crystal	symmetry	system	method	mean outward shift of the defect site's first shell of neighbours [Å]	largest shift of a host atom [Å]
trigonal In2Ga3AlP6	P3m1	neutral point defect In_P (site 5 of 6), 36-atom host supercell	GGA-PBEsol	0.222	0.247